α-alumina, Mg-for-Al substitution next to a H interstitial, charge -1, spin 1/2, about C3 symmetry
functional: DD-PBE0 on HSE06 geometries
remark: this charge is never the stable one
net spin on all the Al atoms: 0.01 electrons
net spin on all the H atoms: 0.68 electrons
net spin on all the Mg atoms: 0.01 electrons
net spin on all the O atoms: 0.30 electrons